First-principles data

Compound, System, Functional, Remark, Result
Ru(CH2CHCHCH2)* → Ru(CH2CHCCH2)* + H* on Ru(10-15), -, rev-vdW-DF2, this method puts whole depositions too far uphill, energy of reaction with all species adsorbed separately 0.14 eV
"methylated amorphous SiO2 (a model of SiOCH), with 2.8 Si-CH3 and 1.4 OH per nm², carrying the product of O-H* + Ru(C6H6)(chd) → O-Ru(C6H6)(chd·H)*", "reaction Ru(C6H6)(chd·H)* + H2 → RuH(C6H6)* + chd·H2, 1.45 nm² cell", r2SCAN+rVV10, not checked against measurements; one patch of a glass that a learned potential made; the slab may have a lower form, "ΔE_rxn (separated reactants → adsorbed products) -0.53 eV; energy of the separated products relative to the separated reactants 0.90 eV; ΔE, separated reactants → separated products, annealed surface 0.66 eV; gaseous product desorption energy 1.43 eV"
CH2C* → CHC* + H* on Rh(111), -, rev-vdW-DF2, not checked against measurements, energy of reaction with all species adsorbed separately 0.33 eV
amorphous HfO2 with 6.7 OH per nm², "reaction [C2H5S]* + HfCl4 → Cl* + [C2H5S]HfCl3 at a full inhibitor layer of ethanethiol (bound by EtSH + OH* → C2H5S* + H2O; 3.3 per nm²), 1.19 nm² cell", r2SCAN+rVV10, not checked against measurements; one patch of a glass that a learned potential made, energy of the separated products relative to the separated reactants 0.10 eV
clean W(110) surface, "reaction HfCl4 → HfCl3* + Cl* at a full inhibitor layer of pentanenitrile (bound by BuCN → C5H8N* + ½ H2; 2.7 per nm²), slab cell with a surface area of 1.48 nm²", optB88-vdW//r2SCAN+rVV10, not checked against measurements, ΔE_rxn (separated reactants → adsorbed products) -0.79 eV
Langmuir–Hinshelwood step ZnCl(a) + H(a) → Zn(a) + HCl(a) on the (110) face of Mo, -, r2SCAN+rVV10//rev-vdW-DF2, this method puts whole depositions too far uphill, energy of reaction with all species adsorbed separately 2.04 eV
clean Pt(111) surface, "reaction AcOH → C2H3O2* + H* (by C-H scission; AcOH = acetic acid), slab cell with a surface area of 1.07 nm²", rev-vdW-DF2//r2SCAN+rVV10, not checked against measurements; its electronic state is in doubt, "energy change from isolated reactants to adsorbed products, surface annealed -0.57 eV"
amorphous Al2O3 surface bearing 7.2 OH groups per nm², "reaction O-H* + SiPh(OMe)3 → O-SiPh(OMe)2* + MeOH (SiPh(OMe)3 = trimethoxy(phenyl)silane), slab cell with a surface area of 2.22 nm²", ωB97M-V//r2SCAN+rVV10, not checked against measurements; one patch of a glass that a learned potential made; the slab has a lower form, ΔE_rxn (separated reactants → adsorbed products) -1.68 eV; energy of the separated products relative to the separated reactants -0.92 eV; gaseous product desorption energy 0.76 eV
reaction Ti(N(CH3)2)2(C2H5)Cl* → Ti(N(CH3)2)2Cl* + C2H5* on Al-terminated Al3Ti(110), -, optB88-vdW//rev-vdW-DF2, this method puts whole depositions too far uphill, energy of reaction with all species adsorbed separately -0.25 eV
otherwise adsorbate-free Si(001)-(2×1) capped by one monolayer of Ge, "reaction C2H5* → H* + C2H4(g) (β-hydride elimination; the group's β H atom goes to a surface Ge atom that is two bonds from its site) at the two atoms of one dimer (Ge-C2H5 and Ge-H), lateral cell area of 2.36 nm²", RPBE//r2SCAN+rVV10, "not checked against measurements; a state with two lone dangling bonds may have a lower, spin-polarized form; its electronic state is in doubt", reaction energy with products at infinite separation 1.55 eV; ΔE_des of the gaseous product 0.20 eV
a-Si3N4 slab terminated by NH2 (4.3 nm⁻²) and NH (4.3 nm⁻²), "reaction [C2H3O2]* + Hf(MeCp)2Me(OMe) → Me* + [C2H3O2]Hf(MeCp)2(OMe) (Hf(MeCp)2Me(OMe) = methoxo(methyl)bis(methylcyclopentadienyl)hafnium) at a full inhibitor layer of acetic acid (bound by AcOH + NH2* → C2H3O2* + NH3; 4.3 per nm²), slab cell with a surface area of 1.16 nm²", HSE06-D3(BJ)//r2SCAN+rVV10, not checked against measurements; its edge-sharing tetrahedra may be unusually reactive; one patch of a glass that a learned potential made; the separated products may be too high; the slab has a lower form, energy of the separated products relative to the separated reactants -0.41 eV
scission of chemisorbed Rh(CH2CHCH2) into adsorbed Rh and adsorbed CH2CHCH2 on Al/Rh-terminated RhAl(110), -, optB88-vdW//rev-vdW-DF2, this method puts whole depositions too far uphill, energy of reaction with all species adsorbed separately 0.31 eV
SiClCH3* → SiCH3* + Cl* on the Si-terminated C54-TiSi2(111) surface, -, optB88-vdW//rev-vdW-DF2, not checked against measurements, energy of reaction with all species adsorbed separately 0.21 eV
the reaction cyclo[CH(O)CH2CH2CHCHCH2CH2CH]* + O* → cyclo[CCH(O)CH2CH2CHCHCH2CH2]* + OH* on Ir(111), -, RPBE//rev-vdW-DF2, not checked against measurements, energy of reaction with all species adsorbed separately -0.24 eV
elementary step C2H6* + * → C2H5* + H* on tetragonal WSi2(112) with Si termination, -, rev-vdW-DF2, not checked against measurements, energy of reaction with all species adsorbed separately -0.89 eV
elementary step SiIN(CH3)2* + * → SiN(CH3)2* + I* on NbSi2(10-12) with Si termination, -, rev-vdW-DF2, not checked against measurements, energy of reaction with all species adsorbed separately -0.44 eV
reaction Al(EtCp)(CH3)* → Al(EtCp)* + CH3* on Al-terminated RuAl(100), -, optB88-vdW//rev-vdW-DF2, this method puts whole depositions too far uphill, energy of reaction with all species adsorbed separately 0.44 eV
H2O_ads → OH_ads + H_ads on aluminum-terminated theta-phase CuAl2(001), -, r2SCAN+rVV10//rev-vdW-DF2, not checked against measurements, energy of reaction with all species adsorbed separately -1.12 eV
the reaction CHCHC(CHC)CHCH* + O* → CHCHC(CHC)CHC* + OH* on Ni(111), -, optB88-vdW//rev-vdW-DF2, not checked against measurements, energy of reaction with all species adsorbed separately 0.18 eV
amorphous TiO2 with 4.1 OH per nm², "reaction O-H* + HfCl4 → O-HfCl3* + HCl at a full inhibitor layer of bis(dimethylamino)dimethylsilane (bound by SiMe2(NMe2)2 + H* → SiC4H12N* + C2H7N; 2.0 per nm²), less one molecule per cell,, 1.46 nm² cell", r2SCAN+rVV10, not checked against measurements; one patch of a glass that a learned potential made, energy of the separated products relative to the separated reactants -0.82 eV
SiCl3N(CH3)2* → SiCl2N(CH3)2* + Cl* step on the Si-terminated IrSi(011) slab (axes b < a < c), -, rev-vdW-DF2, not checked against measurements, energy of reaction with all species adsorbed separately -1.92 eV
the reaction SiF2* → SiF* + F* on Si-terminated MnP-type RhSi(011) (axes b < a < c), -, rev-vdW-DF2, not checked against measurements, energy of reaction with all species adsorbed separately 0.12 eV
CH2CCCHCHCHCC* → CH2CCCHCHCH* + C2* on Al/Ir-terminated IrAl(110), -, RPBE//rev-vdW-DF2, not checked against measurements, energy of reaction with all species adsorbed separately 0.16 eV
"clean strained-Si (001) surface (2×1, +1.5% in-plane strain)", "reaction S (adatom) + Si (top layer) → S (top layer) + Si (adatom) (an adatom's exchange into the top layer), lateral cell area of 2.44 nm²", rev-vdW-DF2//r2SCAN+rVV10, not checked against measurements; a bare dimer is flat rather than buckled in some state; on this stretched face a flat dimer may be lower, "reaction energy ΔE 0.94 eV; ΔE_rxn, product at the best site found 0.77 eV"
β-Ga2O3(010) surface without terminating groups, "etch step HF(g) → F (on 1 Ga) + H (on 1 O) (HF splitting its H-F bond, starting over Ga and O), 1.37 nm² slab model", RPBE//r2SCAN+rVV10, "not checked against measurements; the surface is metastable, as it has a lower form", "reaction energy ΔEr (product relative to isolated reactants) -1.54 eV; energy of the same dissociation (from the separated reactants to its lowest product found, which may be bonded otherwise than in the equation) -1.79 eV"
reaction PH* → H* + P* on Ni/Si-terminated NiSi(010) (axes b < a < c), -, RPBE//rev-vdW-DF2, not checked against measurements, energy of reaction with all species adsorbed separately -0.41 eV
CHC* → C2* + H* on Ru/Si-terminated RuSi(110) with the CsCl structure, -, rev-vdW-DF2, not checked against measurements, energy of reaction with all species adsorbed separately 0.86 eV
the reaction Sc(C2H5)Cp2* + H* → ScCp2* + C2H6* on Al/Sc-terminated Al3Sc(111), -, rev-vdW-DF2, this method puts whole depositions too far uphill, energy of reaction with all species adsorbed separately -0.58 eV
clean Co(0001) surface, "reaction HfCl4 → HfCl3* + Cl* at a full inhibitor layer of acetylacetone (enol) (bound by Hacac → C5H7O2* + ½ H2; 2.7 per nm²), less one molecule per cell,, slab cell with a surface area of 1.47 nm²", rev-vdW-DF2//r2SCAN+rVV10, not checked against measurements, ΔE_rxn (separated reactants → adsorbed products) -1.56 eV
reaction NiCp(NO)* → Ni(Cp)* + NO* on Si-terminated NiSi2(111), -, optB88-vdW//rev-vdW-DF2, this method puts whole depositions too far uphill; the surface itself rearranges, energy of reaction with all species adsorbed separately -0.45 eV
"amorphous silicon nitride with excess silicon and 13 at.% incorporated H (SiN:H, simulated as Si52N56H16)", "reaction Si-Si + H2O → Si-OH + H-Si of one molecule with one Si-Si bond, for cleavage of one 2.6 Å bond chosen for its low TS energy, with attack on Si bound to 2 N and 2 Si, the leaving-group Si joined to 1 N and 3 Si at 109°, 112° and 126° to the cleaved bond", r2SCAN+rVV10, this method missed its lab check on reaction energies; the glass is a bond-switching model, "energy of reaction from the separated gas molecule and glass, negative when energetically favored -1.18 eV"